## Ruddlesden-Popper phase Sr4Ti3O10 with 1 La-for-Sr and 1 Al-for-Ti substitutions per 2 formula units, lowest in energy of the arrangements tried, cell shape and volume relaxed, space group C2
HSE06 on r2SCAN+rVV10 geometries results
remark: not checked against measurements
theoretical bandgap: 3.38 eV

## the 180° domain wall on (10-10) in wurtzite ZnS, the zigzag inversion boundary IDB*, at +2% biaxial strain across the polar axis
HSE06 on r2SCAN+rVV10 geometries results
remark: not checked against measurements; small changes of the gap are unreliable
theoretical bandgap (of a single domain, on the supercell's k-mesh): 3.21 eV
theoretical bandgap (with the walls, on the supercell's k-mesh): 3.20 eV
valence band maximum relative to that of a single domain: 0.03 eV
conduction band minimum relative to that of a single domain: 0.01 eV

## barium-doped tetragonal Hf0.5Zr0.5O2 (space group P42/nmc) with Ba on 6.25% of its cation sites and compensating vacancies on 3.12% of its O sites, zero pressure, one Hf15Zr15Ba2O62 SQS
HSE06 results
remark: not checked against measurements; the tetragonal cell is distorted, and is tetragonal only on average
theoretical bandgap (counting any defect levels): 5.60 eV

## hexagonal wurtzite Al0.67Sc0.33N having Zn on 18.8% of its cation sites and compensating vacancies on 6.25% of its N sites, zero pressure, one Al23Sc16Zn9N45 SQS
HSE06 results
remark: this method missed its lab check
theoretical bandgap (counting any defect levels): 2.28 eV

## wurtzite-type AlN with calcium substituted on 12.5% and silicon on 12.5% of the cation sites, zero stress, single Al36Ca6Si6N48 SQS, homogeneous polarization switching via the nonpolar h-BN-like phase
HSE06 on r2SCAN+rVV10 geometries results
theoretical bandgap (at the transition state): 3.60 eV

## Te-doped tetragonal Hf0.5Zr0.5O2 (P42/nmc) with 12.5% of the cation sites substituted, zero pressure, one Hf14Zr14Te4O64 SQS
HSE06 results
remark: not checked against measurements; the tetragonal cell is distorted, and is tetragonal only on average
theoretical bandgap (counting any defect levels): 4.60 eV

## perovskite NaTaO3, (001) film at -3% biaxial strain, space group Pna21
LDA results
remark: not checked against measurements
theoretical bandgap: 2.82 eV

## Y/Ta co-substituted Pca2₁ Hf0.5Zr0.5O2 (Y on 6.25% of cation sites, Ta on 6.25% of cation sites), zero pressure, one Hf14Zr14Y2Ta2O64 SQS
HSE06 on r2SCAN+rVV10 geometries results
remark: not checked against measurements
theoretical bandgap (counting any defect levels): 5.33 eV

## Y/Nb co-substituted Pca2₁ HfO2 (Y on 12.5% of cation sites, Nb on 12.5% of cation sites), zero pressure, one Hf24Y4Nb4O64 SQS
HSE06 results
remark: not checked against measurements
theoretical bandgap (counting any defect levels): 4.69 eV

## B1-phase Al0.83Sc0.17N with In occupying 2.08% of cation sites, zero pressure, one Al39Sc8InN48 SQS
PBEsol results
remark: the same calculation in HSE06 missed its lab check
theoretical bandgap (counting any defect levels): 2.14 eV

## perovskite-phase SrZrO3 with Ca occupying 4 of the Sr sites in 8 formula units, one quasi-random cell, stress-free, space group Pm
DD-PBE0 on r2SCAN+rVV10 geometries results
remark: not checked against measurements
theoretical bandgap: 5.95 eV

## monoclinic (P21/c) ZrO2 with Yb on 6.25% of the cation sites and compensating vacancies on 1.56% of the O sites, stress-free, one quasi-random Zr30Yb2O63 cell
HSE06 on r2SCAN+rVV10 geometries results
remark: not checked against measurements; 4f levels left out
theoretical bandgap (counting any defect levels): 5.02 eV